Simulation summary

gas-phase reaction Ta(NtBu)(NEtMe)3 + SiH4 → Ta(NtBu)H(NEtMe)2 + SiH3(NEtMe); r2SCAN-D4//PBE0-D3(BJ) (remark: not checked against measurements; the saddle lies below the separated products); enthalpy of activation at 298 K (one step, relative to separated reactants): 40.2 kJ/mol
TaSi<sub>2</sub> (P6<sub>2</sub>22, No. 180), H<sub>i</sub> center; PBEsol + defect scattering theory (remark: not checked against measurements); orientationally averaged specific residual resistivity (dilute limit): 3.18 μΩ cm per at.%
beta-Ga2O3 (C2/m), N on O's site next to a vacancy of Ga, charge +3, spin 1/2, on the Ga site with 4 O at a mean 1.84 Å and the O site with 3 Ga at a mean 1.91 Å, about Cs symmetry, nucleus: O with 3 Ga at 1.86 to 1.92 Å, 3.89 Å from the atom with the most spin; HSE06; integrated p spin density inside the atomic PAW sphere: 0.006 electrons
gaseous Ru(EtCp)(CO), name: carbonyl(ethylcyclopentadienyl)ruthenium; ωB97X-D3(BJ); Hirshfeld partial charge on ruthenium: 0.26 e; Hirshfeld charge of the ethylcyclopentadienyl group: -0.10 e; net Hirshfeld charge on coordinated CO: -0.17 e; integrated spin density on the Ru atom (Hirshfeld partitioning): 0.74; Hirshfeld spin population on the ethylcyclopentadienyl ligand: 0.14; Hirshfeld spin on the bound CO: 0.12